First-principles data

InGaZnO4 with an amorphous structure, O atom (bonded to 1 In and 3 Zn; 3.10 Å from the defect) at interstitial H (charge -1; as H on metal; nearest metals Zn at 1.6 Å, Zn at 1.8 Å, In at 2.7 Å, In at 2.7 Å and Zn at 3.2 Å) / DFT (r2SCAN) (remark: such values missed their lab check; a learned potential made the glass; usually not the lowest form at this charge; includes a lasting rearrangement of the glass) / oxygen-17 quadrupolar coupling C_Q: 1.27 MHz / EFG tensor asymmetry: 0.31